Calculated properties

crystal & space group & system & method & remark & result \\
\hline
inverse perovskite Ba₃GeO & #62 & conduction-band electrons & HSE06 + SOC & - & S at carrier concentration 1e+18 cm⁻³ and T = 600 K -460 μV K⁻¹; S at carrier concentration 1e+19 cm⁻³ and T = 600 K -304 μV K⁻¹; S at carrier concentration 1e+20 cm⁻³ and T = 600 K -151 μV K⁻¹; S at carrier concentration 1e+21 cm⁻³ and T = 600 K -59 μV K⁻¹ \\
HgIn4As4Se & R3m & electrons & r²SCAN + SOC & The undoped crystal's own electrons and holes change the coefficient by 10 μV/K or more up to 10¹⁸ per cm³ at 600 K and up to 10¹⁹ at 900 K, and the second set's often at heavier doping and lower temperature too. Those values hang on the gap, and on giving electrons and holes the same relaxation time. r2SCAN usually makes a gap too narrow. HSE06 gives these bands a gap of 0.21 eV & S at carrier concentration 1e+18 cm⁻³ and T = 600 K -87 μV K⁻¹; S at carrier concentration 1e+19 cm⁻³ and T = 600 K -69 μV K⁻¹ \\
CaSnF6 & R-3 & holes & HSE06 + SOC & The holes are so heavy that they may hop rather than move in bands, which the calculation assumes & S at carrier concentration 1e+18 cm⁻³ and T = 600 K 931 μV K⁻¹; S at carrier concentration 1e+19 cm⁻³ and T = 600 K 732 μV K⁻¹; S at carrier concentration 1e+20 cm⁻³ and T = 600 K 534 μV K⁻¹; S at carrier concentration 1e+21 cm⁻³ and T = 600 K 336 μV K⁻¹ \\
Cu₂Sr₂S₃ & #12 & holes & HSE06 + SOC & - & S at carrier concentration 1e+18 cm⁻³ and T = 600 K 663 μV K⁻¹; S at carrier concentration 1e+19 cm⁻³ and T = 600 K 466 μV K⁻¹; S at carrier concentration 1e+20 cm⁻³ and T = 600 K 282 μV K⁻¹; S at carrier concentration 1e+21 cm⁻³ and T = 600 K 131 μV K⁻¹ \\
Zn3Al2Te6 & R3 & holes & r²SCAN + SOC & - & S at carrier concentration 1e+18 cm⁻³ and T = 600 K 605 μV K⁻¹; S at carrier concentration 1e+19 cm⁻³ and T = 600 K 407 μV K⁻¹; S at carrier concentration 1e+20 cm⁻³ and T = 600 K 215 μV K⁻¹; S at carrier concentration 1e+21 cm⁻³ and T = 600 K 66 μV K⁻¹ \\
TaMg₂LaN₄ & #31 & conduction-band electrons & r²SCAN + SOC & - & S at carrier concentration 1e+18 cm⁻³ and T = 600 K -512 μV K⁻¹; S at carrier concentration 1e+19 cm⁻³ and T = 600 K -316 μV K⁻¹; S at carrier concentration 1e+20 cm⁻³ and T = 600 K -138 μV K⁻¹; S at carrier concentration 1e+21 cm⁻³ and T = 600 K -55 μV K⁻¹ \\
CoIn3 & P42/mnm & holes & r²SCAN + SOC & The undoped crystal's own electrons and holes change the coefficient by 10 μV/K or more up to 10²¹ per cm³ at 300 K, up to 10²¹ at 600 K and up to 10²¹ at 900 K, and the second set's often at heavier doping and lower temperature too. Those values, of which some even have their sign reversed, hang on the overlap, and on giving electrons and holes the same relaxation time & S at carrier concentration 1e+18 cm⁻³ and T = 600 K -21 μV K⁻¹; S at carrier concentration 1e+19 cm⁻³ and T = 600 K -21 μV K⁻¹; S at carrier concentration 1e+20 cm⁻³ and T = 600 K -21 μV K⁻¹; S at carrier concentration 1e+21 cm⁻³ and T = 600 K -24 μV K⁻¹ \\
SnCuTm & #194 & holes & HSE06 & - & S at carrier concentration 1e+18 cm⁻³ and T = 600 K -4 μV K⁻¹; S at carrier concentration 1e+19 cm⁻³ and T = 600 K -4 μV K⁻¹; S at carrier concentration 1e+20 cm⁻³ and T = 600 K -5 μV K⁻¹; S at carrier concentration 1e+21 cm⁻³ and T = 600 K -6 μV K⁻¹ \\